Simulation summary

At the LAK level, Ti on Hf's site in a stack of monoclinic HfO2(010) between TiN(001) electrodes with 7.5 more O per nm² (2.9 Å from the electrode's outer plane at interface 1, at a site bonded to 7 O, 9.4×10¹³ per cm²) (remark: one site in one model) shows a change in the electrode's Bader electron count caused by the defect of 0.00 and a qB(Ti), the net Bader charge of 2.37 e.

According to LAK, F on O's site in a stack of monoclinic HfO2(001) between Ti3AlC(001) electrodes (2.7 Å from the electrode's outer plane at interface 1, at a site bonded to 2 Hf + 1 Ti, 7.5×10¹³ per cm²) (remark: one site in one model; the defect moves or rebonds away from this site) has a change in the electrode's Bader electron count caused by the defect of 0.10 and a qB(F), the net Bader charge of -0.85 e.

At the LAK level, an O vacancy in a TiN(001)/monoclinic ZrO₂(010)/TiN(001) stack (site in the monoclinic-phase ZrO₂ film with 3 Zr bonds, 4.3 Å from the electrode's outermost plane at interface 2, 9.2×10¹³ cm⁻²) (remark: one site in one model) shows a change in the electrode's Bader electron count caused by the defect of 0.09.

At the HSE06 hybrid DFT level, N occupying one O site in a stack of orthorhombic-phase Hf₀.₅Zr₀.₅O₂ between (111)-oriented TiN electrodes (8.8 Å from the surface atomic plane of the electrode at interface 2, on an orthorhombic Hf₀.₅Zr₀.₅O₂ site coordinated to 2 Hf and 1 Zr, areal concentration 6.3×10¹³ cm⁻²) (remark: one site in one model; run without spin) shows a change in the electrode's Bader electron count caused by the defect of -0.08, a N–Zr bond length, the shortest bond of the N atom of 2.04 Å and a qB(N), the net Bader charge of -1.74 e.

According to DFT (PBEsol), interstitial F in a stack of amorphous HfO2 and amorphous SiO2 between TiN(001) electrodes with 1.7 more O per nm² (1.8 Å from the electrode's outer plane at interface 1 (with the amorphous HfO2), 8.6×10¹³ per cm²) (remark: one site in one model) has a change in the electrode's Bader electron count caused by the defect of -0.53 and a qB(F), the net Bader charge of -0.75 e.

According to r2SCAN meta-GGA, an O vacancy in a stack of orthorhombic Hf0.5Zr0.5O2 between W(001) electrodes (1.9 Å from the electrode's outer plane at interface 2, at a site bonded to 1 W + 2 Zr, 7.5×10¹³ per cm²) (remark: one site in one model) has a change in the electrode's Bader electron count caused by the defect of 0.56 and a shortest W-Zr distance across the vacancy of 3.02 Å.

According to LAK, Ti on Al's site in a stack of amorphous Al₂O₃ between Mo(110) electrodes (2.6 Å from the electrode surface plane at interface 1, coordinated by 4 O, 8.9×10¹³ cm⁻²) (remark: one site in one model) has a change in the electrode's Bader electron count caused by the defect of 0.42 and a qB(Ti), the net Bader charge of 2.09 e.

According to r2SCAN meta-GGA, oxygen vacancy in TiN(001)/a-Al₂O₃/TiN(001) stack with 5.2 extra O atoms per nm² (2.1 Å from the outermost atomic plane of the electrode at interface 2, coordinated by 1 Al and 1 Ti, 8.6×10¹³ cm⁻²) (remark: one site in one model) has a change in the electrode's Bader electron count caused by the defect of 0.78 and a shortest Ti-Al distance across the vacancy of 4.19 Å.

At the LAK level, O-vacancy defect in a sandwich of Ru(0001), amorphous Al₂O₃ and Ru(0001) (3-fold Al-coordinated site in a-Al₂O₃, 3.6 Å from the electrode's outermost plane at interface 2, 10.5×10¹³ cm⁻²) (remark: one site in one model; unstable Bader basins) shows a change in the electrode's Bader electron count caused by the defect of 0.04.

At the r2SCAN meta-GGA level, a V_O in a TiN(001)-electrode stack of amorphous Ta₂O₅ (2.1 Å from the outermost atomic plane of the electrode at interface 1, coordinated by 2 Ta and 1 Ti, 8.6×10¹³ cm⁻²) (remark: one site in one model) shows a change in the electrode's Bader electron count caused by the defect of 0.18 and a shortest Ta-Ti distance across the vacancy of 2.98 Å.

At the LAK level, H occupying a lattice O site in a metal/oxide/metal stack of monoclinic HfO₂(010) with W(110) contacts and a surplus of 5.6 O atoms per nm² (1.8 Å from the outermost atomic plane of the electrode at interface 1, coordinated by 2 Hf and 2 W, 9.4×10¹³ cm⁻²) (remark: one site in one model) shows a change in the electrode's Bader electron count caused by the defect of 0.78 and a qB(H), the net Bader charge of -0.63 e.

According to HSE06 hybrid DFT, interstitial F in a stack of amorphous SiO₂ sandwiched between Ru(0001) electrodes, with an excess of 1.1 O per nm² (N = 10.5×10¹³ cm⁻², 1.7 Å from the electrode's outermost plane at interface 1) (remark: one site in one model; run without spin) has a change in the electrode's Bader electron count caused by the defect of -0.66 and a qB(F), the net Bader charge of -0.69 e.

According to HSE06 hybrid DFT, N on O's site in a stack of amorphous Al2O3 between W(110) electrodes with 6.2 more O per nm² (8.8 Å from the electrode's outer plane at interface 1, in the amorphous Al2O3, at a site bonded to 3 Al, 8.8×10¹³ per cm²) (remark: one site in one model; includes another atom's leaving its site; unstable Bader basins) has a change in the electrode's Bader electron count caused by the defect of -0.45 and a qB(N), the net Bader charge of -2.44 e.

At the LAK level, O-vacancy defect in a sandwich of Pt(111), amorphous HfO₂ and Pt(111) (4-fold Hf-coordinated site in a-HfO₂, 3.7 Å from the electrode's outermost plane at interface 2, 9.9×10¹³ cm⁻²) (remark: one site in one model; includes another atom's leaving its site; run without spin) shows a change in the electrode's Bader electron count caused by the defect of 0.81.

According to LAK, interstitial O in a stack of amorphous SiO2 between TiN(001) electrodes with 1.7 more O per nm² (1.8 Å from the electrode's outer plane at interface 2, 8.6×10¹³ per cm²) (remark: one site in one model) has a change in the electrode's Bader electron count caused by the defect of -1.31 and a qB(O), the net Bader charge of -1.46 e.

At the LAK level, an O vacancy in a stack of amorphous HfO2 between Ru(0001) electrodes (3.3 Å from the electrode's outer plane at interface 2, in the amorphous HfO2, at a site bonded to 3 Hf, 10.5×10¹³ per cm²) (remark: one site in one model) shows a change in the electrode's Bader electron count caused by the defect of 0.98.

At the HSE06 hybrid DFT level, N substituting for O in a stack of amorphous Al₂O₃ sandwiched between TaN(001) electrodes (2.1 Å from the outermost atomic plane of the electrode at interface 1, coordinated by 2 Al and 1 Ta, 8.0×10¹³ cm⁻²) (remark: one site in one model) shows a change in the electrode's Bader electron count caused by the defect of -0.46 and a qB(N), the net Bader charge of -2.15 e.

According to r2SCAN meta-GGA, an extra O atom at an interstitial site in a stack of monoclinic HfO₂(001) between TaN(001) electrodes (N = 7.5×10¹³ cm⁻², 2.0 Å from the electrode's outermost plane at interface 2) (remark: one site in one model; unstable Bader basins) has a change in the electrode's Bader electron count caused by the defect of -0.60 and a qB(O), the net Bader charge of -1.33 e.